formula & space group & case & functional & remark & result \\
\hline
hexagonal Sc3Ru2IrAl3 & P-62m & - & r2SCAN+SOC & - & mean atomic volume 16.9 Å^3/atom \\
tetragonal Zr4PtSi(101) surface & P4/mcc & film thickness 8.3 Å & PBEsol & - & work function 3.68 eV \\
orthorhombic YAlC & Cmcm & Ge-for-Al substitution, 1 out of 12 & HISS+SOC & - & density of electronic states g(E) within roughly 0.4 eV on either side of the Fermi level 0.136 states/eV per atom \\
cubic Fe3As(111) surface & Pm-3m & film thickness 6.2 Å & HSEsol & doubtful: it includes the strain energy of another functional's geometry & specific surface energy 1.55 J m⁻² \\
Pd20Te7 & R-3 & Mo substituting for Pd (site 1 of 4), 1 in 20 & PBEsol & - & substitution energy E_sub 1.58 eV \\
rhombohedral Ag4Cu3 & R3m & - & r2SCAN & - & a-axis lattice constant 2.793 angstrom; lattice parameter c 46.47 angstrom \\
SrAg4 & I4/mmm & (100) surface, 6.4 Å film & v2-sregTM & - & work function 3.61 eV \\
tetragonal Ca5Ga(110) surface & P4/mmm & film thickness 10.6 Å & r2SCAN & - & work function 2.85 eV \\